Calculated properties

Mo(321) (stepped surface) with Si on one top-plane Mo site was studied in rev-vdW-DF2, where its z(Si) − z(top atoms of clean surface) equals -0.02 Å, its deviation of the silicon atom from the regular lattice position equals 0.03 Å, its distance from the silicon atom to its nearest molybdenum neighbor equals 2.59 Å, its Bader net atomic charge Q(Si) equals -0.47 e and its greatest distance moved by a host atom equals 0.09 Å.